Crystal  Symmetry  Case  Functional  Remark  Result
orthorhombic cesium rubidium gold fluoride (CsRb2AuF4)  Imm2  -  PBE0  -  calculated energy gap 3.51 eV
cubic intermetallic HfZrMn4  F-43m  ε_[110] = +1%, uniaxial  PET-OMat-S (machine-learned potential)  without LO-TO splitting  top zone-centre optical mode 310 1/cm
cubic intermetallic NbNiCuIn  F-43m  -  DFT-r2SCAN  without LO-TO splitting  top zone-centre optical mode 188 1/cm
cubic intermetallic CoCu7  Fm-3m  -  DFT-HSE06  not the ground state  calculated energy gap 0.00 eV
Sc6As2PSe3  C2/m  +2.4% uniaxial strain along [100], other dimensions held  DFT-r2SCAN  -  density of electronic states g(E) within roughly 0.4 eV on either side of the Fermi level 0.417 states/eV per atom; energy difference ΔE with respect to the unstrained lattice 6.256 meV atom⁻¹; σ (uniaxial, tension positive) 4.035 GPa
cubic AgNa3F3Br  Pm-3m  -  DFT-PBEsol  -  lowest q = 0 optical phonon frequency ν_opt (minus sign if imaginary) -84.67 1/cm; ε∞ (isotropic average) 2.707; isotropically averaged refractive index n(λ → ∞) 1.645; birefringence Δn (ne − no) 0.000
hexagonal Mn3Ge  -  ε_[0001] = -0.75%, uniaxial  MACE-MPA-0 (machine-learned potential)  -  energy difference ΔE with respect to the unstrained lattice 0.468 meV atom⁻¹; σ (uniaxial, tension positive) -1.707 GPa
orthorhombic barium calcium selenide (Ba3CaSe4)  Cmmm  -  PET-OMat-S+D3(BJ) (machine-learned potential)  -  B0 41 GPa
orthorhombic ZnPb3SeTe3  Amm2  -  DFT-r2SCAN  -  lowest q = 0 optical phonon frequency ν_opt (minus sign if imaginary) 18.84 1/cm
orthorhombic PtAsO2F6  Cmmm  -  rVV10  -  total magnetic moment per atom 0.10 Bohr magnetons per atom
ErPtBi  F-43m  -2% biaxial strain in the (001) plane  HSEsol  -  total magnetic moment per atom 1.00 Bohr magnetons per atom
orthorhombic TiSiO4  Cmmm  -  DFT (LDA)  -  lowest q = 0 optical phonon frequency ν_opt (minus sign if imaginary) 118.7 1/cm
SrCa2LaNi  P4/mmm  -  vdW-DF-cx  -  density of electronic states g(E) within roughly 0.2 eV on either side of the Fermi level 0.760 states/eV per atom
rhombohedral In4HgAs4Se  R3m  in the unit cell of HgIn4As4S  DFT-r2SCAN  -  average nearest-neighbor distance 2.605 angstrom; mean Se-site bond distance (CN = 4) 2.684 angstrom
CuPt-ordered InGaP2  R3m  -  MACE-MPA-0 (machine-learned potential)  -  ΔE relative to P-4m2 14.57 meV atom⁻¹
Na2InPb  F-43m  -  DFT (LDA)  -  lowest q = 0 optical phonon frequency ν_opt (minus sign if imaginary) 75.50 1/cm